Computed values

[r²SCAN] CuNiSn (space group I4/mmm): calculated bandgap = 0.00 eV
[GGA-PBEsol] GeSnO4 (space group P-3m1), at 2 GPa: calculated smallest direct gap = 1.442 eV
[r2SCAN+D3(BJ)] CaCu5-type SrCu5: DOS within ~0.2 eV of EF = 0.454 states/eV per atom
[PBE+D3(BJ)] PbO (space group Pmn21): ρ = 9.821 g cm⁻³, nearest-neighbor distance averaged over all atoms = 2.253 angstrom, a-axis length = 3.533 angstrom; vs observed: PbO (phase not stated): density 9.5 g/cm³ (given as specific gravity)